Within r²SCAN + spin-orbit coupling, n-type carriers in tetragonal SrHfO3 is found to have a Seebeck coefficient at 600 K (doping 1e+18 per cm³) of -586 μV/K, a Seebeck coefficient at 600 K (doping 1e+19 per cm³) of -390 μV/K, a Seebeck coefficient at 600 K (doping 1e+20 per cm³) of -212 μV/K and a Seebeck coefficient at 600 K (doping 1e+21 per cm³) of -86 μV/K.

Within r²SCAN + spin-orbit coupling, n-type carriers in K3Na2LiTeO6 in Cc is found to have a Seebeck coefficient at 600 K (doping 1e+18 per cm³) of -486 μV/K, a Seebeck coefficient at 600 K (doping 1e+19 per cm³) of -290 μV/K and a Seebeck coefficient at 600 K (doping 1e+20 per cm³) of -119 μV/K.

Within r²SCAN + spin-orbit coupling, holes in the valence band of BaWO4 in Cmcm is found to have a Seebeck coefficient at 600 K (doping 1e+18 per cm³) of 850 μV/K, a Seebeck coefficient at 600 K (doping 1e+19 per cm³) of 651 μV/K, a Seebeck coefficient at 600 K (doping 1e+20 per cm³) of 453 μV/K and a Seebeck coefficient at 600 K (doping 1e+21 per cm³) of 259 μV/K.

Within r²SCAN + spin-orbit coupling, n-type carriers in 2H-AgGaO2 (remark: The undoped crystal's own electrons and holes change the coefficient by 10 μV/K or more up to 10¹⁸ per cm³ at 900 K, and the second set's often at heavier doping and lower temperature too. Those values hang on the gap, and on giving electrons and holes the same relaxation time. r2SCAN usually makes a gap too narrow. HSE06 gives these bands a gap of 2.05 eV) is found to have a Seebeck coefficient at 600 K (doping 1e+18 per cm³) of -459 μV/K, a Seebeck coefficient at 600 K (doping 1e+19 per cm³) of -265 μV/K and a Seebeck coefficient at 600 K (doping 1e+20 per cm³) of -101 μV/K.

Within r²SCAN + spin-orbit coupling, n-type carriers in MgMoO4·H2O in P-1 (remark: The electrons are so heavy that they may hop rather than move in bands, which the calculation assumes) is found to have a Seebeck coefficient at 600 K (doping 1e+18 per cm³) of -788 μV/K, a Seebeck coefficient at 600 K (doping 1e+19 per cm³) of -589 μV/K, a Seebeck coefficient at 600 K (doping 1e+20 per cm³) of -391 μV/K and a Seebeck coefficient at 600 K (doping 1e+21 per cm³) of -197 μV/K.

Within HSE06 + spin-orbit coupling, n-type carriers in PbO2 in Pnma is found to have a Seebeck coefficient at 600 K (doping 1e+18 per cm³) of -296 μV/K, a Seebeck coefficient at 600 K (doping 1e+19 per cm³) of -147 μV/K and a Seebeck coefficient at 600 K (doping 1e+20 per cm³) of -44 μV/K.

N-type carriers in Ag2AlBSe4 in I-4 was studied in r²SCAN + spin-orbit coupling, where its Seebeck coefficient at 600 K (doping 1e+18 per cm³) equals -352 μV/K, its Seebeck coefficient at 600 K (doping 1e+19 per cm³) equals -168 μV/K and its Seebeck coefficient at 600 K (doping 1e+20 per cm³) equals -52 μV/K.

N-type carriers in LiSi in I41/a was studied in HSE06 + spin-orbit coupling, where its Seebeck coefficient at 600 K (doping 1e+18 per cm³) equals -103 μV/K, its Seebeck coefficient at 600 K (doping 1e+19 per cm³) equals -299 μV/K, its Seebeck coefficient at 600 K (doping 1e+20 per cm³) equals -210 μV/K and its Seebeck coefficient at 600 K (doping 1e+21 per cm³) equals -82 μV/K.

N-type carriers in GeF2 in P212121 was studied in r²SCAN + spin-orbit coupling, where its Seebeck coefficient at 600 K (doping 1e+18 per cm³) equals -661 μV/K, its Seebeck coefficient at 600 K (doping 1e+19 per cm³) equals -463 μV/K, its Seebeck coefficient at 600 K (doping 1e+20 per cm³) equals -272 μV/K and its Seebeck coefficient at 600 K (doping 1e+21 per cm³) equals -126 μV/K.

Within HSE06 + spin-orbit coupling, n-type carriers in CuP3O8 in C2/m is found to have a Seebeck coefficient at 600 K (doping 1e+18 per cm³) of -535 μV/K, a Seebeck coefficient at 600 K (doping 1e+19 per cm³) of -338 μV/K, a Seebeck coefficient at 600 K (doping 1e+20 per cm³) of -160 μV/K and a Seebeck coefficient at 600 K (doping 1e+21 per cm³) of -75 μV/K.

Holes in the valence band of Sm3GaC in Pm-3m was studied in r²SCAN + spin-orbit coupling (remark: The undoped crystal's own electrons and holes change the coefficient by 10 μV/K or more up to 10²⁰ per cm³ at 300 K, up to 10²¹ at 600 K and up to 10²¹ at 900 K, and the second set's often at heavier doping and lower temperature too. Those values hang on the overlap, and on giving electrons and holes the same relaxation time. r2SCAN can close a real gap), where its Seebeck coefficient at 600 K (doping 1e+18 per cm³) equals 29 μV/K, its Seebeck coefficient at 600 K (doping 1e+19 per cm³) equals 30 μV/K, its Seebeck coefficient at 600 K (doping 1e+20 per cm³) equals 38 μV/K and its Seebeck coefficient at 600 K (doping 1e+21 per cm³) equals 80 μV/K.

Within r²SCAN + spin-orbit coupling, holes in the valence band of YZnPO in R-3m is found to have a Seebeck coefficient at 600 K (doping 1e+18 per cm³) of 603 μV/K, a Seebeck coefficient at 600 K (doping 1e+19 per cm³) of 405 μV/K, a Seebeck coefficient at 600 K (doping 1e+20 per cm³) of 210 μV/K and a Seebeck coefficient at 600 K (doping 1e+21 per cm³) of 46 μV/K.

Within HSE06 + spin-orbit coupling, holes in the valence band of sodalite-type Ca4Al6O12Te (remark: The holes are so heavy that they may hop rather than move in bands, which the calculation assumes) is found to have a Seebeck coefficient at 600 K (doping 1e+18 per cm³) of 788 μV/K, a Seebeck coefficient at 600 K (doping 1e+19 per cm³) of 590 μV/K, a Seebeck coefficient at 600 K (doping 1e+20 per cm³) of 391 μV/K and a Seebeck coefficient at 600 K (doping 1e+21 per cm³) of 185 μV/K.

Within HSE06 + spin-orbit coupling, n-type carriers in low-temperature monoclinic BaBiO3 in P21/c is found to have a Seebeck coefficient at 600 K (doping 1e+18 per cm³) of -438 μV/K, a Seebeck coefficient at 600 K (doping 1e+19 per cm³) of -281 μV/K and a Seebeck coefficient at 600 K (doping 1e+20 per cm³) of -136 μV/K.

Within r²SCAN + spin-orbit coupling, electrons in monoclinic GaTe in C2/m is found to have a Seebeck coefficient at 600 K (doping 1e+18 per cm³) of -583 μV/K, a Seebeck coefficient at 600 K (doping 1e+19 per cm³) of -387 μV/K, a Seebeck coefficient at 600 K (doping 1e+20 per cm³) of -206 μV/K and a Seebeck coefficient at 600 K (doping 1e+21 per cm³) of -88 μV/K.

Holes in Y2GeTaN5 in Cmc21 was studied in r²SCAN + spin-orbit coupling (remark: The undoped crystal's own electrons and holes change the coefficient by 10 μV/K or more up to 10¹⁸ per cm³ at 600 K and up to 10¹⁹ at 900 K, and the second set's often at heavier doping and lower temperature too. Those values, of which some even have their sign reversed, hang on the gap, and on giving electrons and holes the same relaxation time. r2SCAN usually makes a gap too narrow. HSE06 gives these bands a gap of 1.14 eV), where its Seebeck coefficient at 600 K (doping 1e+18 per cm³) equals 551 μV/K, its Seebeck coefficient at 600 K (doping 1e+19 per cm³) equals 396 μV/K, its Seebeck coefficient at 600 K (doping 1e+20 per cm³) equals 214 μV/K and its Seebeck coefficient at 600 K (doping 1e+21 per cm³) equals 85 μV/K.

Electrons in La(CO3)F in P-62m was studied in r²SCAN + spin-orbit coupling (remark: The electrons are so heavy that they may hop rather than move in bands, which the calculation assumes), where its Seebeck coefficient at 600 K (doping 1e+18 per cm³) equals -863 μV/K, its Seebeck coefficient at 600 K (doping 1e+19 per cm³) equals -665 μV/K, its Seebeck coefficient at 600 K (doping 1e+20 per cm³) equals -467 μV/K and its Seebeck coefficient at 600 K (doping 1e+21 per cm³) equals -269 μV/K.

Holes in the valence band of BaY2S4 in Pnma was studied in r²SCAN + spin-orbit coupling, where its Seebeck coefficient at 600 K (doping 1e+18 per cm³) equals 617 μV/K, its Seebeck coefficient at 600 K (doping 1e+19 per cm³) equals 420 μV/K, its Seebeck coefficient at 600 K (doping 1e+20 per cm³) equals 231 μV/K and its Seebeck coefficient at 600 K (doping 1e+21 per cm³) equals 92 μV/K.

Holes in the valence band of Cu4HfS4 in I-42m was studied in HSE06 + spin-orbit coupling, where its Seebeck coefficient at 600 K (doping 1e+18 per cm³) equals 811 μV/K, its Seebeck coefficient at 600 K (doping 1e+19 per cm³) equals 613 μV/K, its Seebeck coefficient at 600 K (doping 1e+20 per cm³) equals 416 μV/K and its Seebeck coefficient at 600 K (doping 1e+21 per cm³) equals 226 μV/K.

Within r²SCAN + spin-orbit coupling, electrons in Cs2S3 in Cmc21 is found to have a Seebeck coefficient at 600 K (doping 1e+18 per cm³) of -574 μV/K, a Seebeck coefficient at 600 K (doping 1e+19 per cm³) of -377 μV/K, a Seebeck coefficient at 600 K (doping 1e+20 per cm³) of -190 μV/K and a Seebeck coefficient at 600 K (doping 1e+21 per cm³) of -56 μV/K.

N-type carriers in CaZn3(CO3)4 in R32 was studied in r²SCAN + spin-orbit coupling, where its Seebeck coefficient at 600 K (doping 1e+18 per cm³) equals -654 μV/K, its Seebeck coefficient at 600 K (doping 1e+19 per cm³) equals -456 μV/K, its Seebeck coefficient at 600 K (doping 1e+20 per cm³) equals -262 μV/K and its Seebeck coefficient at 600 K (doping 1e+21 per cm³) equals -100 μV/K.

Within HSE06 + spin-orbit coupling, holes in the valence band of TlGaSe2 in I4/mcm is found to have a Seebeck coefficient at 600 K (doping 1e+18 per cm³) of 558 μV/K, a Seebeck coefficient at 600 K (doping 1e+19 per cm³) of 363 μV/K, a Seebeck coefficient at 600 K (doping 1e+20 per cm³) of 172 μV/K and a Seebeck coefficient at 600 K (doping 1e+21 per cm³) of 41 μV/K.

Electrons in K2SrCdSb2 in Pmc21 was studied in r²SCAN + spin-orbit coupling (remark: The undoped crystal's own electrons and holes change the coefficient by 10 μV/K or more up to 10¹⁸ per cm³ at 900 K, and the second set's often at heavier doping and lower temperature too. Those values hang on the gap, and on giving electrons and holes the same relaxation time. r2SCAN usually makes a gap too narrow. HSE06 gives these bands a gap of 0.73 eV), where its Seebeck coefficient at 600 K (doping 1e+18 per cm³) equals -352 μV/K, its Seebeck coefficient at 600 K (doping 1e+19 per cm³) equals -175 μV/K and its Seebeck coefficient at 600 K (doping 1e+20 per cm³) equals -73 μV/K.

Within HSE06 + spin-orbit coupling, holes in YAg2ScO4 in P-3m1 is found to have a Seebeck coefficient at 600 K (doping 1e+18 per cm³) of 834 μV/K, a Seebeck coefficient at 600 K (doping 1e+19 per cm³) of 635 μV/K, a Seebeck coefficient at 600 K (doping 1e+20 per cm³) of 437 μV/K and a Seebeck coefficient at 600 K (doping 1e+21 per cm³) of 239 μV/K.